Sr₃P₄ (Fdd2) by r2SCAN with spin–orbit coupling (remark: The undoped crystal's own electrons and holes change the coefficient by 10 μV/K or more up to 10¹⁸ per cm³ at 900 K, and the second set's often at heavier doping and lower temperature too. Those values hang on the gap, and on giving electrons and holes the same relaxation time. r2SCAN usually makes a gap too narrow. HSE06 gives these bands a gap of 1.49 eV) -> intrinsic carrier concentration at 600 K 6.5e+15 per cm³, intrinsic carrier concentration at 900 K 4.4e+17 per cm³
Bi₂CaSr₂ (P-3m1) by r2SCAN with spin–orbit coupling (remark: The undoped crystal's own electrons and holes change the coefficient by 10 μV/K or more up to 10¹⁸ per cm³ at 600 K and up to 10¹⁹ at 900 K, and the second set's often at heavier doping and lower temperature too. Those values hang on the gap, and on giving electrons and holes the same relaxation time. r2SCAN usually makes a gap too narrow. HSE06 gives these bands a gap of 0.32 eV) -> intrinsic carrier concentration at 300 K 1.1e+15 per cm³, intrinsic carrier concentration at 600 K 2.5e+17 per cm³, intrinsic carrier concentration at 900 K 2.6e+18 per cm³
Y₄N₂SeS₂ (C2/m) by r2SCAN with spin–orbit coupling -> intrinsic carrier concentration at 900 K 3.2e+15 per cm³
LiBeP (P4/nmm) by r2SCAN with spin–orbit coupling -> intrinsic carrier concentration at 900 K 6.9e+15 per cm³
AuBaSeF (Cmme) by r2SCAN with spin–orbit coupling -> intrinsic carrier concentration at 900 K 9.9e+14 per cm³
Zr2TlC (P63/mmc) by HSE06 with spin–orbit coupling -> intrinsic carrier concentration at 300 K 7.6e+21 per cm³, intrinsic carrier concentration at 600 K 7.5e+21 per cm³, intrinsic carrier concentration at 900 K 7.5e+21 per cm³
ZrHf₂N₄ (Cmcm) by r2SCAN with spin–orbit coupling (remark: The undoped crystal's own electrons and holes change the coefficient by 10 μV/K or more up to 10¹⁸ per cm³ at 300 K, up to 10¹⁹ at 600 K and up to 10²⁰ at 900 K, and the second set's often at heavier doping and lower temperature too. Those values, of which some even have their sign reversed, hang on the gap, and on giving electrons and holes the same relaxation time. r2SCAN usually makes a gap too narrow. HSE06 gives these bands a gap of 0.72 eV) -> intrinsic carrier concentration at 300 K 1.9e+17 per cm³, intrinsic carrier concentration at 600 K 6.4e+18 per cm³, intrinsic carrier concentration at 900 K 2.7e+19 per cm³
TiCuNaS₃ (Pnma) by HSE06 with spin–orbit coupling -> intrinsic carrier concentration at 600 K 2.4e+16 per cm³, intrinsic carrier concentration at 900 K 8.7e+17 per cm³
SnSrBa (Pnma) by HSE06 with spin–orbit coupling -> intrinsic carrier concentration at 300 K 1.7e+16 per cm³, intrinsic carrier concentration at 600 K 1.4e+18 per cm³, intrinsic carrier concentration at 900 K 9.1e+18 per cm³
tetragonal thallium indium ditelluride by HSE06 with spin–orbit coupling -> intrinsic carrier concentration at 600 K 1.3e+16 per cm³, intrinsic carrier concentration at 900 K 3.8e+17 per cm³
InBi₃S₆ (Cmc2₁) by r2SCAN with spin–orbit coupling (remark: The undoped crystal's own electrons and holes change the coefficient by 10 μV/K or more up to 10¹⁸ per cm³ at 900 K, and the second set's often at heavier doping and lower temperature too. Those values hang on the gap, and on giving electrons and holes the same relaxation time. r2SCAN usually makes a gap too narrow. HSE06 gives these bands a gap of 1.46 eV) -> intrinsic carrier concentration at 600 K 5.3e+15 per cm³, intrinsic carrier concentration at 900 K 4.3e+17 per cm³
InAuO₂ (R-3m) by r2SCAN with spin–orbit coupling (remark: The undoped crystal's own electrons and holes change the coefficient by 10 μV/K or more up to 10¹⁸ per cm³ at 300 K, up to 10²⁰ at 600 K and up to 10²⁰ at 900 K, and the second set's often at heavier doping and lower temperature too. Those values hang on the gap, and on giving electrons and holes the same relaxation time. r2SCAN usually makes a gap too narrow. HSE06 gives these bands a gap of 0.95 eV) -> intrinsic carrier concentration at 300 K 6.7e+17 per cm³, intrinsic carrier concentration at 600 K 1.4e+19 per cm³, intrinsic carrier concentration at 900 K 4.9e+19 per cm³